DFT results

When YCrO4 in I41/amd is calculated with DFT (r2SCAN), the computed band gap is 0.00 eV. We ran DFT-PBEsol on FeB-type ZrSi and found that its formation energy per atom is -1.03 eV atom⁻¹. In the lab, it shows a formation enthalpy of -37 kcal/mol (FeB type, 298 K). When InGaAl2N3P in R3m (m/n superlattice, m = 1, n = 1) is calculated with DFT (r2SCAN), the DOS within ~0.4 eV of EF is 0.116 states/eV per atom. When MnNiSeS in Pmm2 (m/n superlattice, m = 1, n = 1) is calculated with rev-vdW-DF2, the power reflection coefficient at 589 nm is 41.37 %, the refractive index at a wavelength of 589 nm is 2.696, the absorption index k at 589 nm is 2.176, the refractive index at a wavelength of 193 nm is 1.601 and the absorption index k at 193 nm is 1.379. When ferroelectric LiTaO3 in R3c is calculated with DFT-PBEsol, the electron band mass is 0.98 m₀. When LiCoIrSi in F-43m (m/n superlattice, m = 1, n = 1) is calculated with SevenNet-0 (machine-learned potential), the formation energy per atom is -0.54 eV atom⁻¹. When Hf2Ir3Ni3 in Pmmm is calculated with BLYP, the computed band gap is 0.00 eV. We ran DFT-PBEsol on Ba2CPNIBr in Pm (2 + 2 superlattice) and found that its electron band mass is 1.51 m₀. We ran DFT-PBEsol on galena (PbS) in Fm-3m and found that its K0 is 60 GPa. In experiments on it, the bulk modulus is 59.3 GPa (galena). We ran HSE06+D3(BJ) on TaNbS4 in P-3m1 (m/n superlattice, m = 1, n = 1) and found that its K0 is 60 GPa. When TiVB2 in Pmc21 (m/n superlattice, m = 2, n = 2) is calculated with PET-MAD-S 1.6 (machine-learned potential), the atomic volume is 9.8 Å3/atom. We ran hybrid DFT (HSE06) on orthorhombic PdSn and found that its DOS within ~0.4 eV of EF is 0.213 states/eV per atom.